DFT results

When Ti_Si with additional H near the interface of HfO2/SiO2 on strained Si0.75Ge0.25(001) (strained to Si) (3.2 Å into Si0.75Ge0.25 from interface 1 (top (001) face of Si0.75Ge0.25, in contact with SiO2)) is calculated with HSE06 (remark: one site in one model; the passivant doesn't stay bonded at the defect; includes a wider rearrangement of the stack; not checked against measurements), the H binding energy (positive if bound) relative to interstitial H 6.6 Å into Si0.75Ge0.25, Fermi level at the Si0.75Ge0.25 VBM is 1.23 eV.